[r2SCAN] Cd2 In1 Li1 S4 (I-42m) (remark: without LO-TO splitting): maximum zone-center phonon frequency (no LO-TO splitting) = 351 cm-1
[r2SCAN] Ba3 Hf4 O12 Sr1 (Amm2), +3.6% biaxial strain in the (001) plane (remark: doubtful; without LO-TO splitting): maximum zone-center phonon frequency (no LO-TO splitting) = 797 cm-1
[r2SCAN] Al1 As1 In2 P2 (I-4m2), -0.8% biaxial strain in the (001) plane (remark: without LO-TO splitting): maximum zone-center phonon frequency (no LO-TO splitting) = 406 cm-1
[PBEsol] Al3 As4 In2 P1 (I-4m2), +2.4% shear strain between [001] and [100] (remark: without LO-TO splitting): maximum zone-center phonon frequency (no LO-TO splitting) = 402 cm-1
[PBEsol] Ag1 In1 Zr2 (P4/mmm) (remark: without LO-TO splitting): maximum zone-center phonon frequency (no LO-TO splitting) = 185 cm-1
[PBEsol] ω-Fe (remark: doubtful; without LO-TO splitting): maximum zone-center phonon frequency (no LO-TO splitting) = 351 cm-1
[PBEsol] Al3 As2 Sb1 (P3m1) (remark: without LO-TO splitting): maximum zone-center phonon frequency (no LO-TO splitting) = 373 cm-1
[MACE-MPA-0 (machine-learned potential)] Cd7 Sn1 (Fm-3m) (remark: without LO-TO splitting): maximum zone-center phonon frequency (no LO-TO splitting) = 118 cm-1
[MACE-MPA-0 (machine-learned potential)] Al6 As4 In1 Sb3 (C2/m) (remark: without LO-TO splitting): maximum zone-center phonon frequency (no LO-TO splitting) = 235 cm-1
[HSE06] Al3 Bi2 Ga1 Sb2 (Fmm2) (remark: without LO-TO splitting): maximum zone-center phonon frequency (no LO-TO splitting) = 323 cm-1
[HSE12s] TaRh2Ni (P4/mmm) (remark: without LO-TO splitting): maximum zone-center phonon frequency (no LO-TO splitting) = 247 cm-1
[PBEsol] Cd2 Fe3 Si1 (R-3m), +2.4% biaxial strain in the (0001) plane, other dimensions held (remark: without LO-TO splitting): maximum zone-center phonon frequency (no LO-TO splitting) = 391 cm-1